According to r2SCAN+rVV10, InMe3 adsorbed on β-Si3N4(0001) with 6.0 Cl and 6.0 NH per nm² (coverage 0.67 per nm², reacted: split into InC2H6Cl (with Cl from the surface, unbound) and CH3 (on Si), 1 In-C bond opened) (remark: not checked against measurements; other products may be lower) has a reactive adsorption energy from the gas (negative if exothermic) of -1.33 eV. At the r2SCAN+rVV10 level, SiMe4 adsorbed on hydroxylated bixbyite In2O3(111), with 3.4 bridging OH per nm² (coverage 0.56 per nm², reacted: split into SiC3H9 (on O) and CH3O (with O from the surface, unbound), 1 Si-C bond opened) (remark: not checked against measurements; electrons probably enter the slab's conduction band, so it's sensitive to the cell and method; other products may be lower) shows a reactive adsorption energy from the gas (negative if exothermic) of 0.05 eV. At the HSE06-D3//r2SCAN+rVV10 level, O₂ adsorbate on Ge(111) with a complete Ge–H termination layer (coverage 0.80 per nm², reacted: O2H (with H from the surface, on Ge)) (remark: not checked against measurements; other products may be lower) shows a reactive adsorption energy from the gas (negative if exothermic) of -1.52 eV. At the rev-vdW-DF2//r2SCAN+rVV10 level, CF₂/GaN(0001), H on 3/4 of the outermost Ga atoms (coverage 0.95 per nm², reacted: CHF2 (with H from the surface, on Ga)) (remark: not checked against measurements; the slab has an unscreened polarization field; other products may be lower) shows a reactive adsorption energy from the gas (negative if exothermic) of -2.62 eV. At the r2SCAN+rVV10 level, Cl₂ adsorption on Si₀.₅Ge₀.₅(100), each dimer OH-terminated at Si and H-terminated at Ge, in an alternating (zigzag) arrangement along the row (coverage 0.82 per nm², reacted: split into Cl (on Ge) and Cl (on Si), 1 Cl-Cl bond opened) (remark: not checked against measurements; one random arrangement of the alloy; other products may be lower) shows a reactive adsorption energy from the gas (negative if exothermic) of -3.79 eV. According to r2SCAN+rVV10, atomic N adsorbed on α-cristobalite SiO2(101) with 4.9 Cl per nm² (coverage 0.61 per nm², reacted: NCl (with Cl from the surface, on Si)) (remark: not checked against measurements; other products may be lower) has a reactive adsorption energy from the gas (negative if exothermic) of -1.43 eV. At the r2SCAN+rVV10 level, the Cl₂ + bare rutile SnO₂(110) system (coverage 0.78 per nm², reacted: split into Cl (on O) and Cl (on Sn), 1 Cl-Cl bond opened) (remark: not checked against measurements; depends on the slab's thickness; other products may be lower) shows a reactive adsorption energy from the gas (negative if exothermic) of -1.44 eV. At the HSE06-D3//r2SCAN+rVV10 level, CF₂ on AlN(0001) with the top Al atoms 75% OH- and 25% H₂O-covered (coverage 1.00 per nm², reacted: CHF2 (with H from the surface, on O)) (remark: not checked against measurements; the slab has an unscreened polarization field; the surface is metastable, as it has a lower form; other products may be lower) shows a reactive adsorption energy from the gas (negative if exothermic) of -3.12 eV.